DFT results

compound & symmetry & case & theory & remark & result \\
\hline
an extra Co atom in amorphous GeSe & - & charge +3, Fermi level at mid-gap, mean over cells' lowest sites & HSE06 on r2SCAN geometries & not checked against measurements; a learned potential made the glass; an electronic state is unsure & solution energy with a gas-phase Co atom as reference -2.57 eV \\
Ga-Zn-O in the amorphous phase (Ga:Zn at. ratio 2:1) & - & O atom (bonded to 2 Ga and 1 Zn; 3.26 Å from the defect) at an O vacancy with one H 3.0 Å away (charge -1; as H on metal; the missing O was bonded to 2 Ga and 2 Zn; the metals nearest to the vacant site are Ga at 1.1 Å, Ga at 1.7 Å, Zn at 2.5 Å, Ga at 3.2 Å and Zn at 3.4 Å) & r2SCAN & such values missed their lab check; a learned potential made the glass; metals trap two of the electrons; includes a lasting rearrangement of the glass & ¹⁷O C_Q 6.11 MHz; asymmetry η$_Q$ of the quadrupole coupling tensor 0.45 \\
orthorhombic TiSi$_2$ & Fddd & randomly distributed substitutional Nb on Ti sites, c = 11.9/100 per lattice site, or 36% relative to Ti sites only & PBEsol & - & rms displacement u$_{rms}$ of atoms from their lattice sites 0.03 Å; maximum principal strain relative to the perfect crystal at equal volume, in any cell, ±2 percentage points 0.2 % \\
orthorhombic Hf0.5Zr0.5O2 between TiN(111) electrodes with 5.6 more O per nm² & - & N atom (bonded to 5 Ti at 2.01 to 2.17 Å and 1 La at 2.37 Å; bonded to the added La; 1.2 Å into the electrode from the electrode's outer plane that the polarization points towards) at La on Ti's site (0.3 Å outside the electrode's outer plane that the polarization points towards) in a stack & LAK ΔSCF on r2SCAN geometries & atoms' shifts narrowly missed their lab check; one small model of the interface; the oxide has a head-to-head domain wall & N 1s CEBE (zero at E$_F$, scale calibrated to one measured line) 396.92 eV; N 1s core-level shift (CLS) referenced to the mean binding energy within the electrode in the absence of the defect 0.02 eV \\